crystal	case	theory	remark	length of the F-Zn bond anchoring it to the surface prior to recoil [angstrom]	length of the F-In bond anchoring it to the surface prior to recoil [angstrom]	Bader partial charge on the recoil fluorine atom before it is kicked [e]	pre-recoil average Bader net charge of the indium atoms bonded to it [e]	pre-recoil average Bader net charge of the zinc atoms bonded to it [e]
HF-dosed clean amorphous InGaZnO4, 6.0 HF/nm²	recoil ejection of F from the surface, outward normal recoil of F (1 F-Zn, 1 F-In surface bonds, depth 0.38 Å below the top atom), cell area 1.16 nm², 0 K	r2SCAN	a learned potential made the glass	2.14	2.12	-0.78	2.06	1.41